| Compound | Symmetry | System | Functional | Remark | Result |
|---|---|---|---|---|---|
| phi-In2Ag | - | cobalt-on-indium substitution (Co(In)), 1 of 16 replaced | v2-sregTM | - | D(E) averaged from about 0.4 eV below to about 0.4 eV above E_F 0.475 states/eV per atom |
| tetragonal BiSn3Ni12 | P4/mmm | zinc-on-nickel substitution (Zn(Ni)) (site 3 of 5), 2.08% Zn doping | r2SCAN+rVV10 | - | D(E) averaged from about 0.4 eV below to about 0.4 eV above E_F 0.594 states/eV per atom |
| CoCu2Al4 | R-3m | neutral Cu vacancy, 28-atom cell, from the pure elements | r2SCAN+rVV10 | doubtful: it includes the strain energy of another functional's geometry | formation enthalpy 1.03 eV |
| orthorhombic SrLiAs (010) | Pnma | 9.0 Å thick layer | MACE-MPA-0 (machine-learned potential) | - | surface energy γ 0.69 J m-2 |